α-quartz SiO2(0001) with 9.7 geminal silanols per nm², band of the Si-O stretch of OH bonded to Si (the lower in wavenumber of 2 such; one mode per cell) at the reacting site after the step O-H* + SiMe3(NMe2) → O-SiMe3* + HNMe2, 1.4 nm² cell / GGA-PBEsol (remark: the product may have lower forms) / mean length of the stretching bonds 1.623 Å
reaction NiCl2* + Si* → NiCl* + SiCl* on Si-terminated NiSi2(111) precovered with 15.6 Si per nm², 1.15 nm² cell / r2SCAN+rVV10//rev-vdW-DF2 (remark: the same calculation in rev-vdW-DF2 missed its lab check on clean surfaces' barriers; an adsorbed state may be short-lived; it may split as it lands; the surface itself rearranges; a lower path, on which other bonds change too, may exist; the path may rise further; only an estimate, as no saddle converged) / activation barrier from the separately adsorbed reactants 0.44 eV
reaction (CH3)2NNH2* → N(CH3)2* + NH2* on Rh(111) precovered with 1.9 (MeCp) per nm², 1.57 nm² cell / optB88-vdW//rev-vdW-DF2 (remark: the same calculation in rev-vdW-DF2 missed its lab check on clean surfaces' barriers; the clean surface's cell may differ in width) / energy of the transition state less that on the clean surface, both relative to the gas 0.38 eV
amorphous gallium zinc oxide with an atomic Ga:Zn ratio of 1:5, O atom (bonded to 1 Ga and 3 Zn; 3.20 Å from the defect) at interstitial H (charge -1; as a hydroxyl; nearest metals Zn at 2.5 Å, Zn at 2.6 Å, Zn at 2.7 Å, Zn at 2.8 Å and Zn at 2.9 Å) / HSE06 on r2SCAN geometries (remark: such values missed their lab check; a learned potential made the glass; metals trap two of the electrons, and in HSE06 such forms are almost never as stable as charge +1; includes a lasting rearrangement of the glass) / quadrupole coupling C_Q of ¹⁷O -3.51 MHz
reaction Al(iPr-amd)(C2H5)* → Al(C2H5)* + iPr-amd* on Al/Cu-terminated θ-CuAl2(101), iPr-amd: N,N'-diisopropylacetamidinate / RPBE//rev-vdW-DF2 (remark: this method puts whole depositions too far uphill) / reaction energy (each species adsorbed separately) 0.27 eV
aluminum nitride (AlN) [No. 186], ordered alloy with C substituting for 1 of 8 N atoms, wurtzite structure, neutral Al8N7C cell of symmetry Cm, in tension along [0001], other stresses relaxed / r2SCAN meta-GGA (remark: not checked against measurements; the structure may change to another form before the highest stress; the cell distorts with no load, and only one orientation of that was followed; earlier instabilities weren't tested; the guest probably rearranges at a first, lower peak) / ideal tensile strength (a later, higher peak of the true stress) 40.2 GPa
inward hopping of O atoms at the NiSi(010) surface with Ni/Si termination, axes b < a < c, the most weakly bound atom of an adsorbed layer of 10.4 O atoms/nm² (6 per cell), with the others left on the surface, from its most stable site up to 2.15 Å deep to that 2.15 to 4.3 Å deep / r2SCAN+rVV10 on rescaled rev-vdW-DF2 geometries (remark: not checked against measurements; a whole plane shifted sideways, so it may depend on the slab's size; metastable, as a structure with another adatom moved lies lower) / overall barrier (without zero-point energy) 2.24 eV
protonolysis reaction IrCl3 + (CH3)3CNH2 → Ir((CH3)3CNH)Cl2 + HCl in the gas phase / ωB97X-D3(BJ) / Ir-N distance (new bond in the first product) 1.78 Å / Ir-N Mayer bond order (new bond in the first product) 1.48 / Hirshfeld charge on the Ir in the first product 0.16 e / H-Cl distance (new bond in the second product) 1.28 Å / H-Cl Mayer bond order (new bond in the second product) 0.99
F impurity at the fcc-Cu Σ13(431)[-111] STGB, one solute atom per 0.98 nm² / r2SCAN meta-GGA (remark: this method missed its lab check) / segregation energy from a substitutional site in bulk Cu (negative if bound) (most stable site) -1.35 eV
(0001)-oriented LaF3 surface, ligand transfer F* + TiCl4 → Cl* + TiFCl3, which hands Cl to a top La atom (originally bonded to 9 F; already with 2 Cl in place of as many F), 1.33 nm² cell / transition-state theory on r2SCAN+rVV10 (remark: this method missed its lab check on barriers; a higher saddle may lie on the way; other bonds change too; the products lie above the transition state) / log10 of the rate constant of crossing the barrier in s⁻¹ (from the adsorbed state, 150 °C) 9.2 / log10 of the rate constant of crossing the barrier in s⁻¹ (from the adsorbed state, 250 °C) 9.9 / log10 of the rate constant of crossing the barrier in s⁻¹ (from the adsorbed state, 350 °C) 10.4
near-interfacial O_i defect in the SiO2-on-Si(001) structure (model #2), 0.0 Å into the Si from interface 1, bonded to 2 Si at charge 0 / HISS (remark: one site in one model; shallow levels aren't counted; the defect moves or rebonds away from this site) / stable charge across the gap of Si 0.00 e
C [Fd-3m], W on C's site at the Lomer edge dislocation, Burgers vector 1/2⟨110⟩, line along ⟨110⟩, glide plane (001), core structure: 5/7 ring, one defect per 10.1 Å of line / HSE06 on r2SCAN geometries (remark: not checked against measurements; the crystal between the cell's cores is strongly sheared) / transition level above the bulk valence band (+1/0, in the bulk) 1.29 eV / transition level above the bulk valence band (0/-1, in the bulk) 4.28 eV
an extra Ar atom in amorphous WSi2, in one cell, at the highest saddle of the easiest endless path, with nearby atoms W 2.53, Si 2.72, Si 2.76, W 2.78 Å away, without zero-point energy / r2SCAN meta-GGA (remark: not checked against measurements; for H in metallic glasses such barriers are mostly above the measured ones; a learned potential made the glass) / activation energy of permeation (per atom, from Ar gas) 8.34 eV
3C-silicon carbide [No. 216], rhodium replacing silicon (RhSi), 3C polytype, charge -1, spin 1, about Cs symmetry, nucleus: C with 4 Si at 1.88 to 1.90 Å, 4.76 Å from the atom with the most spin, mean of 4 alike, the lower in isotropic coupling's size of 2 such / r2SCAN on HSE06 geometries (remark: the ground state is unsure) / net spin on the atom (in its Voronoi cell) 0.008 electrons
N-on-O substitution near the SiO2/polar Al0.25Ga0.75N interfaces, 1.2 Å into the amorphous SiO2 from interface 2, the N face, (000-1), of Al0.25Ga0.75N against SiO2, at a site bonded to 2 Si / r2SCAN meta-GGA (remark: one site in one model; a metastable level in HSE06; the same calculation in HSE06 missed its lab check) / transition level above valence band of Al0.25Ga0.75N (0/-1) 1.37 eV
reaction AlH(acac)* → AlH* + acac* on Al/Cu-terminated η2-CuAl(001) (axes b < c < a), acac: acetylacetonate / optB88-vdW//rev-vdW-DF2 (remark: this method puts whole depositions too far uphill) / reaction energy (each species adsorbed separately) 0.92 eV